Calculated properties

| formula | symmetry | method | minimum vertical band gap from one-shot GW with spin-orbit coupling [eV] | calculated G0W0+SOC direct–fundamental gap difference [eV] |
|---|---|---|---|---|
| O5 Si1 W1 | C2/c, No. 15 | G0W0@r²SCAN (with r²SCAN's spin-orbit coupling added) | 4.22 | 0.00 |
| Mg1 Te3 Zn2 | Cc, No. 9 | G0W0@r²SCAN (with r²SCAN's spin-orbit coupling added) | 2.74 | 0.00 |
| paraelectric SbSI | Pnma | G0W0@r²SCAN (with r²SCAN's spin-orbit coupling added) | 2.39 | 0.13 |
| chalcopyrite LiAlTe$_{2}$ | - | G0W0@r²SCAN (with r²SCAN's spin-orbit coupling added) | 3.52 | 0.00 |